Simulation summary

With SevenNet-0 (machine-learned potential), we obtain for OSrTeZn(11-20) surface (P63mc, No. 186) (6.2 Å film) a γ_surf of 0.38 J/m^2. Calculations on the (001) surface of PtNiZn3 (C2/c) (8.6 Å film) with vdW-DF3-opt2 yield a WF of 5.02 eV.